{"compound": "Cu adatom on pristine freestanding monolayer h-BN", "system": "adsorption geometry, 72-atom sheet under periodic boundary conditions", "method": "r²SCAN+rVV10", "highest occupied level relative to vacuum on the atom side [eV]": -4.22, "E_LUMO vs. vacuum level on the side with the atom [eV]": -2.65}
{"compound": "single Rh atom on freestanding monolayer 1H-MoS₂ with one Mo and three adjacent S atoms removed from the upper face", "system": "as adsorbed, incident from above, supercell with 77 atoms in the sheet", "method": "HSE06+rVV10 on r²SCAN+rVV10 geometries", "highest occupied level relative to vacuum on the atom side [eV]": -6.05, "E_LUMO vs. vacuum level on the side with the atom [eV]": -5.12}
{"compound": "single In atom on free-standing monolayer 1H-MoTe₂ with one Te of the top layer substituted by O", "system": "as adsorbed, incident from above, supercell with 63 atoms in the sheet", "method": "r²SCAN+rVV10", "highest occupied level relative to vacuum on the atom side [eV]": -4.21, "E_LUMO vs. vacuum level on the side with the atom [eV]": -3.82}
{"compound": "one Cd atom on a free-standing pristine SnS₂ monolayer with the octahedral 1T structure", "system": "adsorption geometry, 48-atom sheet under periodic boundary conditions", "method": "r²SCAN+rVV10", "highest occupied level relative to vacuum on the atom side [eV]": -5.42, "E_LUMO vs. vacuum level on the side with the atom [eV]": -4.75}